Calculated properties

thermal ALD of Ru on Ru(0001) from Ru(hfac)2(CO)2, then NH3, then H2 (doses: 10 Pa for 2 s then 100 Pa for 10 s then 100 Pa for 10 s, with 5 s purges, hfac: hexafluoroacetylacetonate) was studied in a mean-field microkinetic model on r2SCAN+rVV10//rev-vdW-DF2 (worse than guessing on published processes) (remark: this model missed its lab check; the model has no sink for the precursor's carbon, so any that stays limits growth; no sign that the precursor is stable), where its ALD process window, max. temperature (50–400 °C scanned) equals 400 °C.
Within a mean-field microkinetic model on optB88-vdW//rev-vdW-DF2 (worse than guessing on published processes), thermal MoBr4/SiH4 ALD of MoSi2 on tetragonal MoSi2(110) with Mo/Si termination (doses: 10 Pa for 2 s then 100 Pa for 10 s, with 5 s purges) (remark: this model missed its lab check; growth from the precursor alone may be false; a dose's limit may be the assumed depth at some temperatures; near this end, the outcome rests on a by-product's vapour pressure, which is very unsure) is found to have an ALD process window, max. temperature (50–400 °C scanned) of 400 °C.
Within a mean-field microkinetic model on rev-vdW-DF2 (worse than guessing on published processes), thermal ALD of Cu on Cu(111) from Cu(acac)2, then O2, then H2 (doses: 10 Pa for 2 s then 100 Pa for 10 s then 100 Pa for 10 s, with 5 s purges, acac: acetylacetonate) (remark: this model missed its lab check; the precursor already loosens a ligand as it lands; the model has no sink for the precursor's carbon, so any that stays limits growth; no sign that the precursor is stable; saturation is unsure, as dense layers rebuild the surface; the precursor may go on decomposing, so the real window may end far lower; the film may be impure) is found to have an ALD process window, max. temperature (50–400 °C scanned) of 325 °C.